DFT results

ordered Ga0.125Al0.875N (No. 8), Zr_Ga, alloy with an ordered atomic arrangement; HSE06 hybrid DFT (remark: a lower state may be missing; a charge may not be stable; a further charge may be stable; this method missed its lab check); lowest stable charge state q: -1 e
2H-molybdenum diselenide, Ru_i; r2SCAN+rVV10 with HSE06 band edges (remark: a lower state may be missing; a charge may not be stable); lowest stable charge state q: -2 e